Compound & Space group & Method & Result \\
\hline
TaTi₂O & R3̄m, No. 166 & r²SCAN & volume 14 Å³/atom \\
HfCs₂F₆ & P3̄m1, No. 164 & DD-r²SCANH with spin-orbit coupling & excess of the least direct gap over the band gap by DD-r2SCANH 0.00 eV \\
Ac₂BaO₄ & I4̄2d, No. 122 & r²SCAN & density 8.84 g/cm³; cohesive energy 6.20 eV/atom \\
YZnAlC2 & P3m1 & r²SCAN & net moment 0.0 μB/atom \\
In₂Te₂S & Cc, No. 9 & r²SCAN+rVV10, averaged at 300 K & mean hole mass 0.69 mₑ \\
half-Heusler NiZrGe & - & HSE & energy of formation -0.9 eV/atom \\
Cu₃YLu₄Li₂ & P4/mmm, No. 123 & r²SCAN & highest vibration at Γ, without the longitudinal shift 354 cm⁻¹; lowest optical vibration 37 cm⁻¹; frequency of Y in step with its own copies 87 cm⁻¹ \\
double perovskite La₂LiSbO₆ & - & r²SCAN & energy of formation -2.9 eV/atom \\